formula & space group & method & Debye temperature from elastic wave velocities [K] \\
\hline
cubic SrCaAlGa & #216 & GGA-PBEsol & 286.3 \\
tetragonal RbMgBi & #129 & LDA & 163.0 \\